Calculated properties

Calculations on the aqueous cleavage of the Ga-O bond of Ga(OH)F(H2O)-OGa(OH)2(H2O) (a cluster model of Ga2O3) by HF2⁻ (3 further explicit waters, etchant at 1 mol/L, a path on which the metal first binds the new group) with PBE0-D3(BJ)/SMD//B3LYP-D4 (remark: this method missed its lab check; the change with temperature is unreliable; the metal has fewer neighbors than in many solids, so may react far more easily than its film; the metal may hold too few waters; ωB97M-V's barriers on metals are below measured ones; forms with a further bridge, which can be much lower, were left out) yield a log10(k_Eyring/s⁻¹) per bond at 80 °C with 1 mol/L etchant of 8.0.

Calculations on Ge–Si oxidation by HO₂⁻(aq) in SiGe modeled as the Ge(GeH₃)₂(OH)-SiH₃ cluster (1 M etchant, +3 explicit H2O, multi-step oxidation) with r2SCAN-D4/SMD//B3LYP-D4 (remark: this method missed its lab check; the change with temperature is unreliable; a lower path may exist; ωB97M-V's barriers for Ge and SiGe are far above those from measured etch rates) yield a log10(k_Eyring/s⁻¹) per bond at 80 °C with 1 mol/L etchant of 7.8.

With r2SCAN-D4/SMD//B3LYP-D4, we obtain for HF-assisted hydrolysis of the Si–N bond in the silicon nitride cluster model Si(NHSiH₃)₂F-NHSiH₃ in aqueous solution (3 additional explicit H₂O, etchant at 1 mol L⁻¹, associative reaction path) (remark: this method missed its lab check; the change with temperature is unreliable; ωB97M-V's Si-N barriers are far below those from measured etch rates) a log10(k_Eyring/s⁻¹) per bond at 80 °C with 1 mol/L etchant of 4.1.

Calculations on the aqueous Ge(OH)₃-H + HF reaction (Ge-H cleavage) (3 additional explicit H₂O, etchant at 1 mol L⁻¹, associative reaction path) with r2SCAN-D4/SMD//B3LYP-D4 (remark: this method missed its lab check; the change with temperature is unreliable; ωB97M-V's barriers for Ge and SiGe are far above those from measured etch rates) yield a log10(k_Eyring/s⁻¹) per bond at 80 °C with 1 mol/L etchant of -3.2.

Calculations on the aqueous SiH(GeH₃)F-GeH₃ + OH⁻ reaction (Si–Ge cleavage, SiGe cluster model) (3 additional explicit H₂O, etchant at 1 mol L⁻¹, associative reaction path) with PBE0-D3(BJ)/SMD//B3LYP-D4 (remark: this method missed its lab check; the change with temperature is unreliable; rough, as its top isn't a saddle; ωB97M-V's barriers for Ge and SiGe are far above those from measured etch rates) yield a log10(k_Eyring/s⁻¹) per bond at 80 °C with 1 mol/L etchant of 5.3.

With DLPNO-CCSD(T)/CBS//B3LYP-D4 plus ωB97M-V/SMD solvation, we obtain for the aqueous cleavage of the Ge-H bond of GeH2(GeH3)-H (a cluster model of germanium) by OH⁻ (3 further explicit waters, etchant at 1 mol/L, direct path with no adduct) (remark: this method missed its lab check; the change with temperature is unreliable; rough, as its top isn't a saddle; ωB97M-V's barriers for Ge and SiGe are far above those from measured etch rates) a log10(k_Eyring/s⁻¹) per bond at 80 °C with 1 mol/L etchant of -9.0.

Calculations on the breaking of the Si-N bond in a cluster model of SiCN, Si(CH₃)₃-NHSiH₃, on reaction with H₃PO₄ in the aqueous phase (direct mechanism with no adduct intermediate, 3 additional explicit waters, etchant concentration 1 mol/L) with LC-ωPBE-D3(BJ)/SMD//B3LYP-D4 (remark: this method missed its lab check; the change with temperature is unreliable; ωB97M-V's Si-N barriers are far below those from measured etch rates) yield a log10(k_Eyring/s⁻¹) per bond at 80 °C with 1 mol/L etchant of 4.2 and a log10(k_Eyring/s⁻¹) per bond at 160 °C with 1 mol/L etchant of 3.9.

Calculations on Si–Ge oxidation by HO₂⁻(aq) in SiGe modeled as the SiH₂(OH)-Ge(SiH₃)₃ cluster (1 M etchant, +3 explicit H2O, multi-step oxidation) with PBE0-D3(BJ)/SMD//B3LYP-D4 (remark: this method missed its lab check; the change with temperature is unreliable; ωB97M-V's barriers for Ge and SiGe are far above those from measured etch rates) yield a log10(k_Eyring/s⁻¹) per bond at 80 °C with 1 mol/L etchant of 6.7.

Calculations on the aqueous cleavage of the B-O bond of [B(OH)F2-OSiH3]⁻ (a cluster model of borosilicate glass) by water (helped by H3PO4) (3 further explicit waters, etchant at 1 mol/L, dissociative path) with r2SCAN-D4/SMD//B3LYP-D4 (remark: this method missed its lab check; the change with temperature is unreliable) yield a log10(k_Eyring/s⁻¹) per bond at 80 °C with 1 mol/L etchant of 2.4 and a log10(k_Eyring/s⁻¹) per bond at 160 °C with 1 mol/L etchant of 2.6.

With ωB97M-V/C-PCM//B3LYP-D4, we obtain for the aqueous oxidation of the Si-Si bond of SiH(OH)-SiH2 in the ring SiH(OH)(SiH2)3 (a cluster model of amorphous silicon) by HO2⁻ (1 M etchant, +3 explicit H2O, multi-step oxidation) (remark: this method missed its lab check; the change with temperature is unreliable) a log10(k_Eyring/s⁻¹) per bond at 80 °C with 1 mol/L etchant of 9.2.

With PBE0-D3(BJ)/SMD//B3LYP-D4, we obtain for NH₃-facilitated water attack on cluster-modeled SiGe (GeH₂(SiH₃)-SiH₃) with Ge-Si bond rupture in an aqueous medium (direct mechanism with no adduct intermediate, 3 additional explicit waters, etchant concentration 1 mol/L) (remark: this method missed its lab check; the change with temperature is unreliable; ωB97M-V's barriers for Ge and SiGe are far above those from measured etch rates) a log10(k_Eyring/s⁻¹) per bond at 80 °C with 1 mol/L etchant of -11.2.

With r2SCAN-D4/SMD//B3LYP-D4, we obtain for the aqueous cleavage of the Si-Si bond of SiH2(OH)-SiH2BH3⁻ (a cluster model of boron-doped silicon) by water (neat H₂O, direct path not via an adduct, 3 added explicit H₂O) (remark: this method missed its lab check; the change with temperature is unreliable) a log10 of the pseudo-first-order Eyring rate constant per bond in s⁻¹ at 80 °C in pure water of -12.7 and a log10 of the pseudo-first-order Eyring rate constant per bond in s⁻¹ at 160 °C in pure water of -9.8.

Calculations on the breaking of the Si-O bond in a cluster model of SiO₂, Si(OSiH₃)₂F-OSiH₃, on reaction with H₃PO₄ in the aqueous phase (3 additional explicit H₂O, etchant at 1 mol L⁻¹, associative reaction path) with PBE0-D3(BJ)/SMD//B3LYP-D4 (remark: this method missed its lab check; the change with temperature is unreliable) yield a log10(k_Eyring/s⁻¹) per bond at 80 °C with 1 mol/L etchant of 2.4 and a log10(k_Eyring/s⁻¹) per bond at 160 °C with 1 mol/L etchant of 2.3.

Calculations on the aqueous cleavage of the Si-Si bond of SiH2(OH)-SiH2CH3 (a cluster model of carbon-doped silicon) by water (3 further explicit waters, in pure water, direct path with no adduct) with ωB97M-V/C-PCM//B3LYP-D4 (remark: this method missed its lab check; the change with temperature is unreliable) yield a log10 of the pseudo-first-order Eyring rate constant per bond in s⁻¹ at 80 °C in pure water of -8.7 and a log10 of the pseudo-first-order Eyring rate constant per bond in s⁻¹ at 160 °C in pure water of -6.1.

With PBE0-D3(BJ)/SMD//B3LYP-D4, we obtain for the reaction of aqueous OH⁻ with SiH(SiH₃)₂-Br (a cluster model of Si after halogen etching) that breaks the Si-Br bond (direct mechanism with no adduct intermediate, 3 additional explicit waters, etchant concentration 1 mol/L) (remark: this method missed its lab check; the change with temperature is unreliable; rough, as its top isn't a saddle) a log10(k_Eyring/s⁻¹) per bond at 80 °C with 1 mol/L etchant of 5.8.

With r2SCAN-D4/SMD//B3LYP-D4, we obtain for the aqueous cleavage of the Ga-As bond of Ga(OH)2(H2O)-AsH2 (a cluster model of GaAs) by OH⁻ (2 further explicit waters, etchant at 1 mol/L, hydrolysis) (remark: this method missed its lab check; the change with temperature is unreliable; the metal has fewer neighbors than in many solids, so may react far more easily than its film; the metal may hold too few waters; ωB97M-V's barriers on metals are below measured ones) a log10(k_Eyring/s⁻¹) per bond at 80 °C with 1 mol/L etchant of -0.2.